Q: What does DFT-r2SCAN give for Y2Cu2O5 (No. 33)?
A: The shear modulus is 53.2 GPa, the modulus of elasticity in tension is 140 GPa, the Poisson ratio (ν) is 0.32, the volumetric mass density is 5.42 g/cm^3, the bulk modulus of elasticity is 130 GPa and the universal elastic anisotropy index is 0.36.

Q: What does DFT-r2SCAN give for CaCuP2O7 (No. 2)?
A: The shear modulus is 42.5 GPa, the modulus of elasticity in tension is 110 GPa, the Poisson ratio (ν) is 0.29, the volumetric mass density is 3.59 g/cm^3, the bulk modulus of elasticity is 76.5 GPa and the universal elastic anisotropy index is 1.3.

Task: estimate the DFT-r2SCAN result for Ti2Ni2Pd (No. 127).
Answer: shear modulus 74.9 GPa, modulus of elasticity in tension 197 GPa, Poisson ratio (ν) 0.32, volumetric mass density 7.86 g/cm^3, bulk modulus of elasticity 180 GPa and universal elastic anisotropy index 0.15

Q: What does DFT-r2SCAN give for Y2MnCo2 (No. 71)?
A: The shear modulus is 33.0 GPa, the modulus of elasticity in tension is 87.3 GPa, the Poisson ratio (ν) is 0.32, the volumetric mass density is 6.18 g/cm^3, the bulk modulus of elasticity is 81.7 GPa and the universal elastic anisotropy index is 0.50.

Task: estimate the DFT-r2SCAN result for BaPt4CuSn2 (No. 166).
Answer: shear modulus 24.9 GPa, modulus of elasticity in tension 68.9 GPa, Poisson ratio (ν) 0.38, volumetric mass density 12.3 g/cm^3, bulk modulus of elasticity 92.0 GPa and universal elastic anisotropy index 2.3

Q: What does DFT-r2SCAN give for Sc2ZnAl3 (No. 194)?
A: The shear modulus is 68.3 GPa, the modulus of elasticity in tension is 164 GPa, the Poisson ratio (ν) is 0.20, the volumetric mass density is 3.72 g/cm^3, the bulk modulus of elasticity is 92.5 GPa and the universal elastic anisotropy index is 0.03.

Task: estimate the DFT-r2SCAN result for Tm5S7 (No. 12).
Answer: shear modulus 45.3 GPa, modulus of elasticity in tension 116 GPa, Poisson ratio (ν) 0.28, volumetric mass density 6.81 g/cm^3, bulk modulus of elasticity 88.1 GPa and universal elastic anisotropy index 0.45

Task: estimate the r2SCAN+rVV10 result for Ba2NiIrSi2 (No. 115).
Answer: shear modulus 17.1 GPa, modulus of elasticity in tension 43.4 GPa, Poisson ratio (ν) 0.27, volumetric mass density 6.03 g/cm^3, bulk modulus of elasticity 29.0 GPa and universal elastic anisotropy index 4.6